Simulation summary

| crystal | case | method | remark | Φ_n(top interface) − Φ_n(stoichiometric top interface) [eV] |
|---|---|---|---|---|
| (001)-oriented polar orthorhombic Hf0.5Zr0.5O2 (space group Pca2_1) between short-circuited (110)-oriented tungsten electrodes | 8 cation planes thick, ordered alloy, bcc W strained to fit the film, abrupt single-domain model, polarization counted from cubic fluorite, with 1/2 O added and 1/2 H added for each outermost cation at its top interface, polarized toward the top interface | TASK on r2SCAN+rVV10 geometries | not checked against measurements | -0.39 |